Computed values

alpha-quartz GeO2 in P3221, Al substituting for Ge, 16.7% Al; HSEsol; calculated largest gap near E_F 3.816 eV; calculated HOMO-LUMO gap 0.711 eV; total spin moment per cell 1 μ_B; maximum site-projected spin moment 0.355 μ_B [lab value: undoped GeO2 (hexagonal, quartz type, P3121): band gap 6.6 eV]
Cd2HgSTe2 in P3m1, #156; HSE06; calculated largest gap near E_F 0.612 eV; calculated HOMO-LUMO gap 0.612 eV
ordered Ge2.5Si0.5N4 in F-43m, #216, gallium on the germanium site (4-fold site), site fraction 1/10; HSE06+D3(BJ); calculated largest gap near E_F 2.790 eV; calculated HOMO-LUMO gap 0.000 eV; total spin moment per cell 1 μ_B; maximum site-projected spin moment 0.116 μ_B
cristobalite-like boron orthophosphate; LAK; calculated largest gap near E_F 8.191 eV; calculated HOMO-LUMO gap 8.191 eV